rev-vdW-DF2 gives cyclo[C(CH3)CH2CH2CHCH] adsorbed on Al-terminated D023-ZrAl3(110) a net atoms-in-molecules (AIM) charge of the adsorbate of -0.78 e, a Δφ on adsorption at 1.47 nm² per adsorbate of -0.42 eV and an ω$_{max}$ of the adsorbate (harmonic) of 3056 cm-1.
r2SCAN+rVV10 predicts that a vacuum-separated ZrO$_{2}$ (101) slab containing 6 cation planes and constructed from the tetragonal structure (space group P42/nmc) (Dy in the cation layer nearest the surface, 2 Dy-for-Zr substitution and 1 missing O per 45 Å² cell, nothing adsorbed, axes of the 3.6 × 3.6 × 5.2 Å cell) (remark: this method missed its lab check; the doped film is only metastable with the dopants in the middle) has an energy change on moving Dy from the film's middle to the site, negative if favorable of -0.511 eV per Dy.
r2SCAN on r2SCAN+rVV10 geometries gives a Mo atom (in F5Mo; bonded to 5 F, and to Cu of the surface) of the adsorbed product of the step MoF6 → MoF5* + F* on clean Cu(111) surface (at a coverage of 1.14/nm²) (remark: may be in another magnetic state; the product may have lower forms) a Bader atomic charge q(Mo) in the electronic ground state of 2.26 e, a net Bader charge of the core-ionized molybdenum atom, core-hole charge included of 1.95 e, a ground-state local spin moment of Mo of 0.01 Bohr magnetons, a μ$_{spin}$(Mo) with the core hole of 2.04 Bohr magnetons and a Bader electrons gained by the adsorbate upon core-hole creation (overestimates the charge transfer) of 1.20.
DD-PBE0 on HSE06 geometries gives tantalum replacing gallium in monoclinic Ga$_{2}$O$_{3}$ (charge +1, spin 1/2, on the Ga site with 6 O at a mean 2.00 Å, about Cs symmetry, nucleus: Ga with 4 O at 1.82 to 1.89 Å, 3.49 Å from the atom with the most spin, mean of 2 alike) (remark: sensitive to the k-mesh; rough, as it's sensitive to the k-mesh; the isotropic part lacks core polarization) a ⁶⁹Ga isotropic hyperfine coupling of 11.4 MHz and a dipolar hyperfine coupling T(⁶⁹Ga) (A∥ = A$_{iso}$ + 2T) of 0.59 MHz.
optB88-vdW//rev-vdW-DF2 predicts that the decomposition of surface-bound MoO$_{2}$I$_{2}$ to surface-bound MoOI$_{2}$ and O on Mo(321) with 5.4 coadsorbed I atoms per nm² (in-plane cell area 1.11 nm²) (remark: the same calculation in rev-vdW-DF2 missed its lab check on clean surfaces' barriers; the layer rearranges into a higher form than its reference, and a lower one may exist; the barrier may be far too high, as the path may not begin at the reactant's lowest pose) has an activation energy from the adsorbed reactant of 0.69 eV.
r2SCAN meta-GGA predicts that cubic N1 Zr1 in No. 225 (under uniaxial compression along [100], all other stress components relaxed) has a strain energy at 12% compressive strain of 462.9 meV atom⁻¹.
transition-state theory on r2SCAN+rVV10 predicts that a single Ni adatom on Au(111) (remark: this method missed its lab check on barriers) has a hop frequency per pathway in the easiest direction at 25 °C of 4.8e+10 s⁻¹ and a hop frequency per pathway in the easiest direction at 100 °C of 1.1e+11 s⁻¹.
HSE06 hybrid DFT gives a threefold-coordinated C atom (Si_3≡C•) near the interface of SiO$_{2}$ on polar 4H-SiC faces (0.8 Å into the 4H-SiC from interface 2, the C face, (000-1), of 4H-SiC against SiO2, total charge +1, reaction: C-H → bare C + H in a nearby bond) (remark: one path at one site in one model; this method missed its lab check) an energy of the transition state relative to the neutral passivated site alone and a hole at the valence edge of 4H-SiC of 3.08 eV.
r2SCAN-D4/SMD//B3LYP-D4 gives the aqueous oxidation of the Si-H bond of Si-H at a corner of a ten-atom cage cut from silicon and capped with H, as on a (111) face (a cluster model of silicon) by ClO⁻ (1 M etchant, +3 explicit H2O, multi-step oxidation) (remark: this method missed its lab check; only the oxidant's O transfer was searched, and its Cl transfer may be much faster) a ΔG‡ at 25 °C (maximum rise in G from the reactants or any prior minimum) of 55.4 kJ mol⁻¹ and a log10 of the Eyring rate constant per bond (s⁻¹) at 25 °C and 1 M etchant of 3.1.
r2SCAN+rVV10 predicts that the etch step (*N)3Si(OH) + H2O(g) → (*N)2Si(OH)2 + *NH (H2O breaking the Si-N back bond, with a neighbouring group of the surface as the proton's relay) on (10$\bar{1}$0) surface of β-Si$_{3}$N$_{4}$ terminated by NH$_{2}$ (4.5 nm⁻²) and NH (4.5 nm⁻²) (simulation cell of 1.32 nm²) has an interatomic distance between the newly bonded Si and O atoms in the product of 1.64 Å, a r(N–H) of the shorter new bond in the product of 1.02 Å and a newly formed N-H bond distance in the relaxed product, longer of two of 1.02 Å.
r2SCAN+rVV10 gives the Rh_5 cluster on α-cristobalite SiO$_{2}$(101) (2.4 OSiMe3/nm², 2.4 OH/nm²) (lowest-energy flat-lying configuration) (remark: may include a change of the surface itself; an atom lies within the surface; the flat form isn't level) a minimum intra-cluster Rh-Rh bond length of 2.29 Å, a shortest bond length to surface H of 1.87 Å, a total Bader charge of the cluster of 0.07 e, a sum of the Hirshfeld spin moments of the cluster atoms of 1.0 Bohr magnetons and a cluster–support adhesion energy, E$_{adh}$ (gas-phase cluster fixed in the adsorbed geometry as reference, positive for binding) of 3.36 eV.
ωB97X-D3(BJ) gives the gas-phase abstraction ScCp2Cl + SiH3 → ScCp2 + SiH3Cl a Hirshfeld charge of Sc in the first product of 0.34 e, a d(Si–Cl) of the new bond in the second product of 2.05 Å, a Mayer bond order between the newly bonded Si and Cl atoms in the second product of 1.13 and a Si Hirshfeld charge (product 2) of 0.34 e.
ωB97X-D3(BJ) predicts that gaseous InCl2F has a μ of 0.97 D.
r2SCAN with half a core hole gives an O atom (neighbours Ga at 1.84 Å (which has 4 O), Ga at 1.89 Å (5 O), Zn at 1.94 Å (4 O)) in amorphous In-Ga-Zn oxide (In:Ga:Zn = 2:3:1) (defect-free, quenched sample 3, 1 eV broadening, energy scale calibrated to ZnO's measured peak) (remark: not checked against measurements; a learned potential made the glass) an O K-edge σ$_{abs}$ at peak 1 of 3 of 1.47 Mb, a cross section at the 2nd of 3 maxima in the O K-edge NEXAFS of 0.76 Mb and an O K-edge XANES peak cross-section (peak 3 of 3) of 0.53 Mb.
RPBE on rescaled r2SCAN geometries predicts that interstitial Ar in Ti2N in P42/mnm (another low site, Ar next to 8 Ti and 4 N, 1.93 Å from the nearest ideal Ti site) (remark: not checked against measurements) has a ΔE without ZPE vs. the lowest-energy r2SCAN site (Ar next to 6 Ti and 6 N) of -0.01 eV.
rev-vdW-DF2 predicts that the reaction NiHCl* → NiCl* + H* on Al-terminated NiAl(100) has a transition-state Ni–H bond length for the bond being broken of 2.86 Å, a rigid-slab imaginary frequency at the first-order saddle point, given as a positive number of 486 cm-1, a net Bader charge of the adsorbate at the transition state of -2.63 e and a ZPE(TS) − ZPE(reactant state) of -0.07 eV.